compound  case  theory  remark  result
H2O2* → OOH* + H* on Ir(111) precovered with 2.9 CH2CHCH2/nm²  cell cross-section 1.03 nm^2  rev-vdW-DF2  this method missed its lab check on clean surfaces' barriers; an adsorbed state may be short-lived  reverse reaction barrier with respect to separately adsorbed products 0.66 eV
the reaction CH4* → CH3* + H* on Co/Si-terminated CoSi(100) precovered with 6.8 CH3 per nm²  1.17 nm² cell  r2SCAN+rVV10//rev-vdW-DF2  the same calculation in rev-vdW-DF2 missed its lab check on clean surfaces' barriers; the layer rearranges into a higher form than its reference, and a lower one may exist; the slab's lower magnetic state isn't used  reverse reaction barrier with respect to separately adsorbed products 0.18 eV
SiH3Cl* → SiH2Cl* + H* on I-precovered, Si-terminated tetragonal MoSi2(112) (5.6 I/nm²)  cell cross-section 1.24 nm^2  RPBE//rev-vdW-DF2  the surface itself rearranges; the layer rearranges into a higher form than its reference, and a lower one may exist; an adsorbed state may be short-lived; the search may have missed a lower arrangement of the layer  reverse reaction barrier with respect to separately adsorbed products 1.08 eV
SiH3CH3* → SiH2CH3* + H* step on a NiSi(111) slab with Ni/Si termination and 1.3 iPr-amd per nm² already adsorbed  1.54 nm² cell, iPr-amd: N,N'-diisopropylacetamidinate  r2SCAN+rVV10//rev-vdW-DF2  the same calculation in rev-vdW-DF2 missed its lab check on clean surfaces' barriers; only an estimate, as no saddle converged  reverse reaction barrier with respect to separately adsorbed products 1.30 eV; transition-state level on the energy profile, with the gas-phase reactant as zero -0.37 eV
SiH3Cl(ads) → SiH3(ads) + Cl(ads) on TaSi2(10-12) (Si termination, I precoverage 6.5 nm⁻²)  cell cross-section 1.53 nm^2  RPBE//rev-vdW-DF2  the surface itself rearranges; the layer rearranges into a higher form than its reference, and a lower one may exist; an adsorbed state may be short-lived; the barrier may be far too high, as the path may not begin at the reactant's lowest pose; the search may have missed a lower arrangement of the layer  reverse reaction barrier with respect to separately adsorbed products 0.72 eV
the reaction CH3OH* → CH3* + OH* on Mo(110) precovered with 2.9 (CH3)3CN per nm²  1.75 nm² cell  RPBE//rev-vdW-DF2  a structure isn't fully relaxed; a lower path, on which other bonds change too, may exist  reverse reaction barrier with respect to separately adsorbed products 2.94 eV; transition-state level on the energy profile, with the gas-phase reactant as zero 1.68 eV
elementary step O2* → 2 O* on the Si termination of tetragonal WSi2(112) at a precoverage of 12.9 O nm⁻²  cell cross-section 1.24 nm^2  RPBE//rev-vdW-DF2  the surface itself rearranges; the layer rearranges into a higher form than its reference, and a lower one may exist; may include a further rebuilding of the surface  reverse reaction barrier with respect to separately adsorbed products 4.53 eV